Calculated properties

At the r2SCAN level, orthorhombic Th3Si4 [Immm] shows a density of 8.47 g/cm³, a cohesive energy of 5.90 eV/atom and a states at Fermi level of 0.59 per eV per atom.
According to r2SCAN, trigonal Ti3Cs2Te6 [P-31m] has a density of 5.07 g/cm³, an energy above competing phases of 39 meV/atom, a cohesive energy of 3.64 eV/atom and a states at Fermi level of 0.44 per eV per atom.
According to r2SCAN, orthorhombic WCsO2N [Pbcm] has a density of 5.66 g/cm³, an energy above competing phases of 21 meV/atom and a cohesive energy of 5.61 eV/atom.
At the r2SCAN level, TiVO2 [R-3m] (no spin) shows a density of 5.85 g/cm³, a cohesive energy of 5.84 eV/atom and a states at Fermi level of 1.08 per eV per atom.
According to r2SCAN, orthorhombic Zn2Li3CsSe4 [Imm2] has a density of 4.27 g/cm³, an energy above competing phases of 31 meV/atom and a cohesive energy of 3.05 eV/atom.
According to r2SCAN+U+rVV10, SrCoI4 [I41/a] has a density of 4.83 g/cm³ and an energy above competing phases of 35 meV/atom.
At the r2SCAN level, AgBi2VO6 [Cm] shows a density of 7.38 g/cm³ and a cohesive energy of 4.52 eV/atom.
At the r2SCAN level, rhombohedral NaSiH3 [R3m] shows a density of 1.24 g/cm³, an energy above competing phases of 74 meV/atom and a cohesive energy of 2.60 eV/atom.
According to r2SCAN, hexagonal Ni2ThH6 [P6/mmm] has a density of 8.23 g/cm³, an energy above competing phases of -71 meV/atom, a cohesive energy of 3.65 eV/atom and a states at Fermi level of 0.26 per eV per atom.
According to r2SCAN, ScCoSi2 [R-3m] has a density of 4.57 g/cm³, an energy above competing phases of 73 meV/atom, a cohesive energy of 5.17 eV/atom and a states at Fermi level of 0.38 per eV per atom.
According to r2SCAN, hexagonal Ni2Lu3CaGe6 [P6/mmm] has a density of 8.09 g/cm³, an energy above competing phases of 25 meV/atom, a cohesive energy of 4.66 eV/atom and a states at Fermi level of 0.27 per eV per atom.
According to r2SCAN+rVV10, rhombohedral LaLi5Ge2 [R-3m] has a density of 3.36 g/cm³, an energy above competing phases of 28 meV/atom, a cohesive energy of 3.03 eV/atom and a states at Fermi level of 0.20 per eV per atom.
According to r2SCAN, Ba2EuCu3O6 [P4/mmm] has a density of 6.63 g/cm³, an energy above competing phases of -31 meV/atom, a cohesive energy of 4.91 eV/atom and a states at Fermi level of 0.52 per eV per atom.
At the r2SCAN level, hexagonal VO [P6_3/mmc] shows a density of 5.70 g/cm³ and a cohesive energy of 5.73 eV/atom. When VO (Fm-3m) is measured, the density is 5.758 g/cm³ and the cohesive energy is 1195 kJ/mol, or 6.193 eV per atom (heats of formation).
According to PBE, trigonal PtAg2Cl6 [P-31m] has a density of 5.00 g/cm³, an energy above competing phases of -2 meV/atom and a cohesive energy of 2.59 eV/atom.
At the PBE level, rhombohedral CrB2 [R-3m] shows a density of 5.20 g/cm³, an energy above competing phases of 1 meV/atom, a cohesive energy of 5.96 eV/atom and a states at Fermi level of 0.41 per eV per atom. Experimentally, CrB2 (P6/mmm) has a density of 5.2 g/cm³ (theoretical density).
At the r2SCAN+rVV10 level, orthorhombic PaCs2F7 [Cmme] shows a density of 4.63 g/cm³, an energy above competing phases of 64 meV/atom and a cohesive energy of 5.21 eV/atom.
According to r2SCAN+U, K3FeO2(O2) [C2/c] has a density of 2.75 g/cm³.
According to r2SCAN+rVV10, tetragonal CdK2SiTe4 [I-42m] has a density of 4.66 g/cm³, an energy above competing phases of -30 meV/atom and a cohesive energy of 3.00 eV/atom.
According to r2SCAN, monoclinic PaYRa2O6 [C2/m] has a density of 8.32 g/cm³, an energy above competing phases of -101 meV/atom and a cohesive energy of 6.63 eV/atom.
At the PBE level, La5Pt2Sn [I4/mcm] (no spin) shows a density of 8.34 g/cm³, a cohesive energy of 5.27 eV/atom and a states at Fermi level of 0.94 per eV per atom.
At the r2SCAN level, rhombohedral Al2Be6WC6 [R-3] shows a density of 5.07 g/cm³, an energy above competing phases of 164 meV/atom, a cohesive energy of 5.66 eV/atom and a states at Fermi level of 0.08 per eV per atom.
At the r2SCAN+rVV10 level, tetragonal Na2RbBP2 [I4/mmm] shows a density of 2.18 g/cm³, an energy above competing phases of 9 meV/atom and a cohesive energy of 3.25 eV/atom.
At the r2SCAN level, rhombohedral Ac6Sr2O11 [R-3m] shows a density of 8.17 g/cm³, an energy above competing phases of 42 meV/atom and a cohesive energy of 6.37 eV/atom.